Computed values

Ir8Fe3, (100)-oriented film, t_film ≈ 8 Å, surface ∥ parent {510}_cubic, outermost Ir → Rh | DFT (PBEsol) | E_vac − E_F 4.99 eV
Ga3Al2SbN3As3 (P31m), (10-10) surface, 5.1 Å film | DFT (PBEsol) | conduction band minimum below the vacuum level 4.10 eV
AgSrO2 (P4/mmm) | DFT (PBEsol) (remark: doubtful: it relaxed to a cell whose proportions differ from the given one's by over 8%) | electronic density of states near the Fermi level (within about 0.4 eV) 0.160 states/eV per atom | modulus of rigidity (Hill average) 52.34 GPa | Hill-averaged Young's modulus 134.8 GPa | Poisson's ratio (Voigt–Reuss–Hill average) 0.288 | longitudinal sound velocity v_l (polycrystalline) 5.197 km s⁻¹ | speed of sound (shear waves, polycrystal) 2.836 km s⁻¹
CuPbAsO4 (P-1), (010) surface, 11.4 Å film | WC | ionisation energy 5.62 eV